Compound & Space group & Theory & Result \\
\hline
Ni3In2Se2 & R-3m & vdW-DF-cx & DOS near E$_F$ (about ±0.2 eV) 0.576 states/eV per atom \\
CrNi$_6$Pb & P4/mmm & MS0 & DOS near E$_F$ (about ±0.2 eV) 0.722 states/eV per atom; spin polarization around the Fermi energy 7.53 %; largest atomic spin magnetic moment 2.461 μ_B \\